First-principles data

| crystal | symmetry | functional | ΔH_mix relative to CuInGe2O6 (R3) and CuInSi2O6 (R3) [meV per atom] |
|---|---|---|---|
| CuInSiGeO6 | R3 | RPA@r2SCAN | 4.184 |